First-principles data

Calculations on the (105) tetragonal La$_{2}$O$_{2}$Te surface in I4/mmm, No. 139 with r2SCAN+rVV10 yield an E$_{surf}$ of 0.9 J/m². With r2SCAN, we obtain for the (301) tetragonal KSr$_{8}$ surface in I4/mmm, No. 139 an E$_{surf}$ of 0.3 J/m². Calculations on the (11-20) surface of Ti4Co3 in R-3 with r2SCAN yield an E$_{surf}$ of 2.3 J/m². With r2SCAN, we obtain for the (100) surface of HfAl in P4/mmm an E$_{surf}$ of 1.9 J/m². With r2SCAN+D4, we obtain for the (001) surface of Ti3Te2 in I4/mmm an E$_{surf}$ of 0.2 J/m². Calculations on the (311) monoclinic Al$_{2}$Ge$_{3}$Y$_{2}$ surface in C2/m, No. 12 with r2SCAN yield an E$_{surf}$ of 0.9 J/m². Calculations on the (100) orthorhombic CaInRh surface in Pnma, No. 62 with r2SCAN yield an E$_{surf}$ of 1.0 J/m². With r2SCAN+rVV10, we obtain for the (201) monoclinic Cu$_{3}$Ga$_{3}$Se$_{2}$Te$_{4}$ surface in C2, No. 5 an E$_{surf}$ of 0.6 J/m². Calculations on the (100) surface of Sr2TmNbO6 in Imm2 with r2SCAN yield an E$_{surf}$ of 1.1 J/m². With r2SCAN, we obtain for the (100) surface of In2Ti2O7 in Fd-3m (remark: perhaps lowered by a distortion) an E$_{surf}$ of 1.1 J/m². Calculations on the (10-11) surface of Pd3Ge4 in R-3m with PBEsol yield an E$_{surf}$ of 0.9 J/m². Calculations on the (100) tetragonal As$_{2}$CuGa$_{3}$Te$_{2}$ surface in P$\bar{4}$m2, No. 115 with r2SCAN (remark: may be polar) yield an E$_{surf}$ of 0.6 J/m². With r2SCAN, we obtain for the (211) tetragonal Mg$_{3}$O$_{8}$Ta$_{2}$ surface in I4$_{1}$/a, No. 88 an E$_{surf}$ of 1.1 J/m². With r2SCAN, we obtain for the (111) orthorhombic Ge$_{2}$MgO$_{5}$ surface in Pbam, No. 55 an E$_{surf}$ of 1.1 J/m². With r2SCAN, we obtain for the (110) cubic CuPd$_{7}$ surface in Fm$\bar{3}$m, No. 225 an E$_{surf}$ of 1.8 J/m². Calculations on the (213) tetragonal O$_{8}$Rb$_{3}$Ta surface in I$\bar{4}$2m, No. 121 with r2SCAN (remark: may be polar) yield an E$_{surf}$ of 0.4 J/m². With r2SCAN, we obtain for the (211) tetragonal AlBaNdO$_{4}$ surface in I4mm, No. 107 an E$_{surf}$ of 1.2 J/m². With r2SCAN, we obtain for the (110) orthorhombic Ba$_{3}$Bi$_{4}$Li$_{4}$ surface in Immm, No. 71 an E$_{surf}$ of 0.5 J/m². Calculations on the (211) tetragonal Cu$_{3}$SbTe$_{4}$ surface in I$\bar{4}$2m, No. 121 with r2SCAN+rVV10 yield an E$_{surf}$ of 0.5 J/m². Calculations on the (010) monoclinic N$_{3}$OTi$_{8}$ surface in P2/m, No. 10 with r2SCAN yield an E$_{surf}$ of 2.6 J/m². With r2SCAN, we obtain for the (11-3) surface of SrCaLaBiO6 in Pc an E$_{surf}$ of 1.1 J/m². With r2SCAN+rVV10, we obtain for the (321) surface of Pa2Os in I4/mcm an E$_{surf}$ of 2.0 J/m². With r2SCAN, we obtain for the (21-30) surface of CaLaZn10 in P6/mmm an E$_{surf}$ of 1.2 J/m². With r2SCAN+rVV10, we obtain for the (010) orthorhombic Cu$_{2}$MgS$_{2}$Se$_{2}$Si surface in Pmn2$_{1}$, No. 31 an E$_{surf}$ of 0.4 J/m².